According to r²SCAN with semicore states, a Zn atom (bonded to 4 O at 1.90 to 2.06 Å) in melt-quenched amorphous InGaZnO4 (quench rate 3 K/ps) (non-defective cell, melt-quench realization 5) (remark: such values missed their lab check; a learned potential made the glass) has a quadrupole coupling C_Q of ⁶⁷Zn of -17.7 MHz.